Simulation summary

- VTlF2 (space group R-3m), (11-20) surface, 6.5 Å film: hybrid DFT (HSE06) (remark: doubtful) workfunction 2.90 eV
- LiC2HO2 (space group P-1), (0 1 0) surface, thickness t = 4.7 Å: N12 E_surf 0.25 J/m²
- Cu2Al5 (space group I4/mmm), (110) surface, 9.9 Å film: DFT (r2SCAN) E_surf 1.21 J/m²
- L12 Pt3In (space group Pm-3m), Cu substituting for In, 1 in 8: MACE-MPA-0 (machine-learned potential) substitution energy 1.40 eV